First-principles data

DFT-PBEsol run on wurtzite InSb [P63mc], -1.5% biaxial strain in the (0001) plane, other dimensions held finished: E(ε) − E(0) = 5.274 meV/atom, mean biaxial stress (tension positive) = -1.679 GPa
PET-OMat-S (machine-learned potential) run on In4SbBi3 [#51], +6.75% [100]/[001] shear strain finished: E(ε) − E(0) = 7.651 meV/atom, shear stress component = 1.088 GPa
DFT (r2SCAN) run on B1 PbTe, -1.2% strain applied along the [001] axis finished: E(ε) − E(0) = 1.989 meV/atom, uniaxial stress (tension positive) = -1.526 GPa
PET-OMat-S (machine-learned potential) run on B2 TiRu, +2.4% strain applied along the [110] axis finished: E(ε) − E(0) = 6.485 meV/atom, uniaxial stress (tension positive) = 5.889 GPa
DFT-PBEsol run on Sr2PdO3 [Immm], +2% uniaxial strain along [001] finished: E(ε) − E(0) = 3.929 meV/atom, uniaxial stress (tension positive) = 4.271 GPa
SCAN run on HfZrGe4Si2O16 [C2/m], -2.25% biaxial strain in the (001) plane (remark: doubtful: it includes the strain energy of another functional's geometry) finished: E(ε) − E(0) = 9.925 meV/atom
DFT-PBE run on sodium magnesium antimonide NaMgSb [#129], (001) plane strained biaxially by -1.2% finished: E(ε) − E(0) = 1.762 meV/atom, mean biaxial stress (tension positive) = -0.757 GPa
DFT-PBEsol run on lead tin selenide Pb4SnSe5 [#139], +0.75% [100]/[001] shear strain finished: E(ε) − E(0) = 0.081 meV/atom, shear stress component = 0.123 GPa
PET-MAD-S 1.6 (machine-learned potential) run on Li7TaO6 [R3], +3% uniaxial strain along [0001] finished: E(ε) − E(0) = 3.790 meV/atom, uniaxial stress (tension positive) = 4.401 GPa
r²SCAN+D3(BJ) run on Al2PAs [R3m], +1% biaxial strain in the (0001) plane finished: E(ε) − E(0) = 2.478 meV/atom, mean biaxial stress (tension positive) = 1.848 GPa
Tersoff (force field) run on ordered Si0.0625Ge0.9375 [#156], (0001) plane strained biaxially by +2% finished: E(ε) − E(0) = 10.01 meV/atom, mean biaxial stress (tension positive) = 3.453 GPa
DFT (LDA) run on gallium sulfide GaS, ultrathin sheet, +2.4% in-plane biaxial strain finished: E(ε) − E(0) = 10.54 meV/atom, average in-plane stress σ_2D (+ tensile, − compressive) = 2.440 N/m
SevenNet-l3i5+D3(BJ) (machine-learned potential) run on LuScO2Br2 [P4mm], -2.4% biaxial strain in the (001) plane finished: E(ε) − E(0) = 13.10 meV/atom, mean biaxial stress (tension positive) = -4.817 GPa
optB88-vdW run on BeZnSeTe [#156], +1.5% biaxial strain parallel to (0001), zero out-of-plane strain finished: E(ε) − E(0) = 1.792 meV/atom, mean biaxial stress (tension positive) = 1.172 GPa
PET-OMat-S (machine-learned potential) run on Fe-Pt-Ni compound FePtNi [#156], (0001) plane strained biaxially by +2% finished: E(ε) − E(0) = 11.68 meV/atom, mean biaxial stress (tension positive) = 6.599 GPa
DFT-PBEsol run on MgZn4O5 [R-3m], -0.5% biaxial strain in the (0001) plane finished: E(ε) − E(0) = 0.604 meV/atom, mean biaxial stress (tension positive) = -1.721 GPa
PBE+D3 run on strontium lanthanum gallium oxide SrLaGaO4 [#107], (110) plane strained biaxially by +1.5% finished: E(ε) − E(0) = 4.685 meV/atom, mean biaxial stress (tension positive) = 3.810 GPa
DFT-PBEsol run on ordered In0.5Ga0.5As0.75Sb0.25 [#160], +1.5% strain applied along the [0001] axis finished: E(ε) − E(0) = 1.669 meV/atom, uniaxial stress (tension positive) = 1.454 GPa
PET-OMAD-S (machine-learned potential) run on tungsten titanium oxide WTiO4 [#65], +2.4% [100]/[010] shear strain finished: E(ε) − E(0) = 0.608 meV/atom, shear stress component = 0.925 GPa
CHGNet 0.3.0 (machine-learned potential) run on barium scandium niobium oxide Ba2ScNbO6 [#25], (010) plane strained biaxially by +1.2% finished: E(ε) − E(0) = 2.543 meV/atom, mean biaxial stress (tension positive) = 2.163 GPa
PET-OMat-S (machine-learned potential) run on ordered Sc0.6In0.2Al0.2N [#160], -1% strain applied along the [1-100] axis finished: E(ε) − E(0) = 1.106 meV/atom, uniaxial stress (tension positive) = -3.182 GPa
DFT (r2SCAN) run on InBN2 [#8], +2% strain applied along the [010] axis finished: E(ε) − E(0) = 6.658 meV/atom, uniaxial stress (tension positive) = 9.489 GPa
DFT-PBE run on HgV2P4O14 [#2], -3% biaxial strain parallel to (010), zero out-of-plane strain (remark: doubtful) finished: E(ε) − E(0) = 14.33 meV/atom, mean biaxial stress (tension positive) = -5.514 GPa
GFN1-xTB (tight binding) run on In6PAs5 [P3m1], +1.2% biaxial strain in the (0001) plane finished: E(ε) − E(0) = 2.024 meV/atom, mean biaxial stress (tension positive) = 0.966 GPa